Computed values

Compound; Symmetry; Method; Remark; Result
Cu2CdIn2Se3S2; #8; PET-OMAD-S (machine-learned potential); -; energy of formation -0.46 eV/atom
MgCuIn; #107; r2SCAN; doubtful; mean Fermi velocity 9.985 10⁵ m/s